First-principles data

r²SCAN+rVV10 predicts that Al0.74Sr0.26Ox glass (remark: a learned potential made the glass) has a harmonic heat capacity (500 K) of 0.780 J/(g K) and a harmonic heat capacity (600 K) of 0.815 J/(g K).
r²SCAN predicts that amorphous cobalt-iron-silicon-boron (44 at.% Co, 20 at.% Fe, 19 at.% Si and 17 at.% B) (remark: a learned potential made the glass) has a harmonic heat capacity (500 K) of 0.529 J/(g K) and a harmonic heat capacity (600 K) of 0.539 J/(g K).
r²SCAN+rVV10 predicts that amorphous Hf65Ba35 oxide (remark: a learned potential made the glass) has a harmonic heat capacity (100 K) of 0.136 J/(g K), a harmonic heat capacity (150 K) of 0.189 J/(g K), a harmonic heat capacity (200 K) of 0.228 J/(g K), a harmonic heat capacity (250 K) of 0.256 J/(g K), a harmonic heat capacity (300 K) of 0.277 J/(g K) and a harmonic heat capacity (400 K) of 0.302 J/(g K).
r²SCAN+rVV10 gives a-Si₂₅.₃Ca₁₃.₁O₅₇.₃N₄.₃ (remark: a learned potential made the glass) a harmonic heat capacity (500 K) of 0.921 J/(g K) and a harmonic heat capacity (600 K) of 0.973 J/(g K).
r²SCAN+rVV10 predicts that amorphous Zn80In20 oxide (remark: a learned potential made the glass) has a harmonic heat capacity (100 K) of 0.219 J/(g K), a harmonic heat capacity (150 K) of 0.309 J/(g K), a harmonic heat capacity (200 K) of 0.375 J/(g K), a harmonic heat capacity (250 K) of 0.423 J/(g K), a harmonic heat capacity (300 K) of 0.456 J/(g K) and a harmonic heat capacity (400 K) of 0.496 J/(g K).
r²SCAN predicts that amorphous Co80B20 (remark: a learned potential made the glass) has a harmonic heat capacity (500 K) of 0.477 J/(g K) and a harmonic heat capacity (600 K) of 0.485 J/(g K).
r²SCAN+rVV10 predicts that a-Nb₁₂.₃La₁₂Hf₉O₆₆.₇ (remark: a learned potential made the glass) has a harmonic heat capacity (500 K) of 0.410 J/(g K) and a harmonic heat capacity (600 K) of 0.422 J/(g K).
r²SCAN predicts that amorphous iron-phosphorus (86 at.% Fe and 14 at.% P) (remark: a learned potential made the glass; some cells are partly ordered) has a harmonic heat capacity (100 K) of 0.250 J/(g K), a harmonic heat capacity (150 K) of 0.341 J/(g K), a harmonic heat capacity (200 K) of 0.389 J/(g K), a harmonic heat capacity (250 K) of 0.417 J/(g K), a harmonic heat capacity (300 K) of 0.433 J/(g K) and a harmonic heat capacity (400 K) of 0.451 J/(g K).
r²SCAN+rVV10 gives In0.42Si0.3Mg0.14Zn0.14Ox glass (remark: a learned potential made the glass) a harmonic heat capacity (100 K) of 0.202 J/(g K), a harmonic heat capacity (150 K) of 0.300 J/(g K), a harmonic heat capacity (200 K) of 0.376 J/(g K), a harmonic heat capacity (250 K) of 0.435 J/(g K), a harmonic heat capacity (300 K) of 0.480 J/(g K) and a harmonic heat capacity (400 K) of 0.542 J/(g K).
r²SCAN predicts that amorphous Co60Fe29P11 (remark: a learned potential made the glass) has a harmonic heat capacity (500 K) of 0.439 J/(g K) and a harmonic heat capacity (600 K) of 0.444 J/(g K).
r²SCAN gives a-Al₃W (remark: a learned potential made the glass; some cells are partly ordered) a harmonic heat capacity (100 K) of 0.178 J/(g K), a harmonic heat capacity (150 K) of 0.251 J/(g K), a harmonic heat capacity (200 K) of 0.294 J/(g K), a harmonic heat capacity (250 K) of 0.320 J/(g K), a harmonic heat capacity (300 K) of 0.336 J/(g K) and a harmonic heat capacity (400 K) of 0.353 J/(g K).
r²SCAN+rVV10 predicts that a-Al₂₈.₂Si₈.₅Ba₁.₉O₆₁.₃ (remark: a learned potential made the glass) has a harmonic heat capacity (500 K) of 0.908 J/(g K) and a harmonic heat capacity (600 K) of 0.959 J/(g K).
r²SCAN+rVV10 predicts that a-In₂₁.₂Si₉.₅Sn₄.₂Zn₃O₆₂.₁ (remark: a learned potential made the glass) has a harmonic heat capacity (500 K) of 0.496 J/(g K) and a harmonic heat capacity (600 K) of 0.516 J/(g K).
r²SCAN+rVV10 gives a-La₂₄.₈Al₁₅.₈O₅₆.₄N₃ (remark: a learned potential made the glass) a harmonic heat capacity (100 K) of 0.184 J/(g K), a harmonic heat capacity (150 K) of 0.265 J/(g K), a harmonic heat capacity (200 K) of 0.324 J/(g K), a harmonic heat capacity (250 K) of 0.368 J/(g K), a harmonic heat capacity (300 K) of 0.400 J/(g K) and a harmonic heat capacity (400 K) of 0.442 J/(g K).
r²SCAN+rVV10 predicts that amorphous silicon-nitrogen-oxygen (58 at.% Si, 33 at.% N and 9 at.% O, mass density 2.595 g cm⁻³) (remark: a learned potential made the glass) has a harmonic heat capacity (500 K) of 0.920 J/(g K) and a harmonic heat capacity (600 K) of 0.971 J/(g K).
r²SCAN predicts that amorphous molybdenum-silicon-boron-nitrogen (58 at.% Mo, 12 at.% Si, 6 at.% B and 24 at.% N) (remark: a learned potential made the glass) has a harmonic heat capacity (100 K) of 0.158 J/(g K), a harmonic heat capacity (150 K) of 0.225 J/(g K), a harmonic heat capacity (200 K) of 0.270 J/(g K), a harmonic heat capacity (250 K) of 0.301 J/(g K), a harmonic heat capacity (300 K) of 0.323 J/(g K) and a harmonic heat capacity (400 K) of 0.350 J/(g K).
r²SCAN predicts that amorphous iron-cobalt-tantalum-boron (56 at.% Fe, 20 at.% Co, 8 at.% Ta and 16 at.% B) (remark: a learned potential made the glass) has a harmonic heat capacity (100 K) of 0.201 J/(g K), a harmonic heat capacity (150 K) of 0.279 J/(g K), a harmonic heat capacity (200 K) of 0.324 J/(g K), a harmonic heat capacity (250 K) of 0.352 J/(g K), a harmonic heat capacity (300 K) of 0.370 J/(g K) and a harmonic heat capacity (400 K) of 0.390 J/(g K).
r²SCAN+rVV10 predicts that amorphous antimony-selenium-sulfur (19 at.% Sb, 47 at.% Se and 34 at.% S) (remark: a learned potential made the glass) has a harmonic heat capacity (500 K) of 0.342 J/(g K) and a harmonic heat capacity (600 K) of 0.345 J/(g K).
r²SCAN+rVV10 predicts that a-Al₂₂.₇Si₉.₁Mg₈O₆₀.₂ (remark: a learned potential made the glass) has a harmonic heat capacity (500 K) of 1.02 J/(g K) and a harmonic heat capacity (600 K) of 1.07 J/(g K).
r²SCAN gives amorphous molybdenum-titanium-silicon (72 at.% Mo, 16 at.% Ti and 12 at.% Si) (remark: a learned potential made the glass) a harmonic heat capacity (500 K) of 0.302 J/(g K) and a harmonic heat capacity (600 K) of 0.305 J/(g K).
r²SCAN+rVV10 gives amorphous Si61Al30Ge9 oxide (remark: a learned potential made the glass) a harmonic heat capacity (500 K) of 0.925 J/(g K) and a harmonic heat capacity (600 K) of 0.983 J/(g K).
r²SCAN+rVV10 gives amorphous germanium-antimony-tellurium (17 at.% Ge, 18 at.% Sb and 65 at.% Te) (remark: a learned potential made the glass) a harmonic heat capacity (100 K) of 0.176 J/(g K), a harmonic heat capacity (150 K) of 0.194 J/(g K), a harmonic heat capacity (200 K) of 0.202 J/(g K), a harmonic heat capacity (250 K) of 0.205 J/(g K), a harmonic heat capacity (300 K) of 0.208 J/(g K) and a harmonic heat capacity (400 K) of 0.210 J/(g K).
r²SCAN+rVV10 predicts that Si-Mg-O-N glass (cation ratio Si:Mg = 70:30, N/(N+O) = 0.6) (remark: a learned potential made the glass) has a harmonic heat capacity (100 K) of 0.217 J/(g K), a harmonic heat capacity (150 K) of 0.382 J/(g K), a harmonic heat capacity (200 K) of 0.527 J/(g K), a harmonic heat capacity (250 K) of 0.649 J/(g K), a harmonic heat capacity (300 K) of 0.750 J/(g K) and a harmonic heat capacity (400 K) of 0.897 J/(g K).
r²SCAN+rVV10 predicts that amorphous As42Te58 (remark: a learned potential made the glass) has a harmonic heat capacity (500 K) of 0.234 J/(g K) and a harmonic heat capacity (600 K) of 0.234 J/(g K).
r²SCAN+rVV10 gives a-SiB₀.₀₈₅N₀.₆₁ (mass density 2.596 g cm⁻³) (remark: a learned potential made the glass) a harmonic heat capacity (500 K) of 0.925 J/(g K) and a harmonic heat capacity (600 K) of 0.976 J/(g K).
r²SCAN+rVV10 gives a-Sc₁₃.₆Al₁₃.₂Hf₁₁O₆₂.₂ (remark: a learned potential made the glass) a harmonic heat capacity (100 K) of 0.162 J/(g K), a harmonic heat capacity (150 K) of 0.262 J/(g K), a harmonic heat capacity (200 K) of 0.345 J/(g K), a harmonic heat capacity (250 K) of 0.409 J/(g K), a harmonic heat capacity (300 K) of 0.457 J/(g K) and a harmonic heat capacity (400 K) of 0.520 J/(g K).
r²SCAN+rVV10 gives amorphous germanium-arsenic-selenium (35 at.% Ge, 17 at.% As and 48 at.% Se) (remark: a learned potential made the glass) a harmonic heat capacity (500 K) of 0.321 J/(g K) and a harmonic heat capacity (600 K) of 0.323 J/(g K).
r²SCAN+rVV10 predicts that a-(Ti₀.₈₈Si₀.₁₂)O₂ (remark: a learned potential made the glass) has a harmonic heat capacity (500 K) of 0.835 J/(g K) and a harmonic heat capacity (600 K) of 0.870 J/(g K).
r²SCAN+rVV10 predicts that a-Si₂₉.₃Al₁₂.₆O₁₉.₂N₃₈.₉ (remark: a learned potential made the glass) has a harmonic heat capacity (100 K) of 0.189 J/(g K), a harmonic heat capacity (150 K) of 0.346 J/(g K), a harmonic heat capacity (200 K) of 0.489 J/(g K), a harmonic heat capacity (250 K) of 0.613 J/(g K), a harmonic heat capacity (300 K) of 0.717 J/(g K) and a harmonic heat capacity (400 K) of 0.870 J/(g K).
r²SCAN+rVV10 gives a-Al₂₀.₈La₁₄.₉Zr₃.₅O₆₀.₇ (remark: a learned potential made the glass) a harmonic heat capacity (100 K) of 0.189 J/(g K), a harmonic heat capacity (150 K) of 0.285 J/(g K), a harmonic heat capacity (200 K) of 0.361 J/(g K), a harmonic heat capacity (250 K) of 0.420 J/(g K), a harmonic heat capacity (300 K) of 0.464 J/(g K) and a harmonic heat capacity (400 K) of 0.523 J/(g K).
r²SCAN+rVV10 gives amorphous Hf93Ge7 oxide (remark: a learned potential made the glass) a harmonic heat capacity (100 K) of 0.118 J/(g K), a harmonic heat capacity (150 K) of 0.175 J/(g K), a harmonic heat capacity (200 K) of 0.219 J/(g K), a harmonic heat capacity (250 K) of 0.253 J/(g K), a harmonic heat capacity (300 K) of 0.278 J/(g K) and a harmonic heat capacity (400 K) of 0.310 J/(g K).
r²SCAN+rVV10 predicts that amorphous Si62N32H6 at 2.383 g/cm³ (remark: a learned potential made the glass) has a harmonic heat capacity (500 K) of 0.934 J/(g K) and a harmonic heat capacity (600 K) of 0.983 J/(g K).